amorphous Al2O3 with 7.2 OH per nm², surface Al atom (bonded to 4 O, and to O of the adsorbate; 3.2 Å below the adsorbate-free surface's top heavy atom; one of 2 alike) beside reacted MeCHO (bonded to the surface, from which H2O came loose), coverage 0.90 per nm²; HSE06 ΔSCF on r2SCAN+rVV10 geometries (remark: one small patch, and a learned potential made the glass; the surface is metastable, as it has a lower form; its calibration, in a metal, may not carry over; other products may be lower); Al 2p3/2 XPS peak position on a binding-energy scale zeroed at the adsorbate-free surface's vacuum level and calibrated with one measured line: 79.70 eV